With r²SCAN, we obtain for a neutral Ga-on-P antisite in GaP [R-3m] (under +0.75% of biaxial strain in the (0001) plane, 28-atom cell) (remark: doubtful: the moment doesn't fit the electron count, so bands are partly filled on this k-mesh) a total spin moment m_s of the cell of 1.103 μ_B and a largest single-site spin moment (m_max) of 0.122 μ_B.

Calculations on the ferroelectric sodium nitrite(010) surface (8.1 Å slab) with PBEsol+D3(BJ) yield an ionization potential (IP) of 6.2 eV.

Calculations on the tetragonal CoNi₂Si₆(100) surface [I4/mmm] (3.8 Å slab) with PBEsol yield a nearest-neighbor distance averaged over all atoms of 2.282 Å, a geometric slab thickness excluding atomic radii of 2.042 Å and a shortest interatomic distance of 2.260 Å.

With rev-vdW-DF2, we obtain for the C49-titanium disilicide(110) surface (10.3 Å slab) an average DOS within approximately ±0.2 eV of the Fermi level of 0.464 states/eV per atom.

With PBEsol, we obtain for the (010) surface of Nb3CN2 [Immm] (8.8 Å film) an average DOS within approximately ±0.2 eV of the Fermi level of 0.509 states/eV per atom.

Calculations on the orthorhombic Cd₂ZnS₂Se(010) surface [Imm2] (4.1 Å slab) with PBE yield a nearest-neighbor distance averaged over all atoms of 2.410 Å, a geometric slab thickness excluding atomic radii of 4.744 Å and a shortest interatomic distance of 2.324 Å.

Calculations on the (100) surface of OsS2 [Pnnm] (18.0 Å film) with r²SCAN yield an E_vac − E_F of 4.9 eV.

In the lab, La2O3 (P-3m1) shows a band gap of 6.0 eV (approximate). With r²SCAN+rVV10, we obtain for hexagonal La2O3 [P-3m1] a calculated widest DOS gap near the Fermi level E_F of 4.191 eV and a calculated HOMO-LUMO gap of 4.191 eV.

With CHGNet 0.3.0 (machine-learned potential), we obtain for MgCdF4 [P4/mmm] (remark: doubtful: the cell and its end members may not have kept one structure) a ΔH_mix relative to CdF₂ (Fm3̄m) and MgF₂ (Fm3̄m) of 42.39 meV per atom.

Calculations on Ga substituting for Zn (site 2 of 2) in 4H-ZnS [P63mc] (25% Ga) with PBE yield an a-axis length of 3.895 Å, a cell parameter along the c axis of 13.01 Å, an average distance from the impurity site to the 4 nearest atoms of 2.497 Å and a ΔV/V (per-atom volumes) of 6.130 %.

Calculations on the neutral point defect V_{Te} (site 2 of 6) in monoclinic Bi₃SbTe₆ [Cm] (calculated in a cell of 30 atoms) with PBE+D3(BJ) yield a mean outward displacement of first-shell atoms from the defect site of -0.159 Å and a maximum host-atom displacement of 0.377 Å.

Calculations on the neutral point defect V_{Al} (site 2 of 3) in rhombohedral ordered In₀.₅Al₁.₅O₃ [R3] (calculated in a cell of 40 atoms) with RPBE yield a total spin moment m_s of the cell of 3 μ_B and a largest single-site spin moment (m_max) of 0.309 μ_B.

Calculations on a nanosheet of rhombohedral bismuth triselenide [R3̄m] (3 ML) with PBEsol+D3 yield an electron affinity of 5.2 eV.

With PBEsol, we obtain for the point defect P_{Ge} (site 4 of 7) in monoclinic ordered Sn₀.₁Ge₀.₇Si₀.₂ [Cm] (on 1 of 21 sublattice sites) an average DOS within approximately ±0.4 eV of the Fermi level of 0.163 states/eV per atom.

Calculations on hexagonal ordered Zr₀.₅Ti₀.₅Re₂ [P6₃mc] with LDA (remark: doubtful: it includes the strain energy of another functional's geometry) yield a ΔH_mix relative to ZrRe₂ (P63/mmc) and TiRe₂ (P63/mmc) of 4.127 meV per atom.

With r²SCAN, we obtain for monoclinic CsAlS₂ [C2/c] a volumetric mass density of 2.975 g/cm3, a nearest-neighbor distance averaged over all atoms of 2.612 Å, an a-axis length of 7.535 Å, a b of 12.40 Å, a cell parameter along the c axis of 5.781 Å and a lattice parameter β (conventional cell) of 112.2 deg.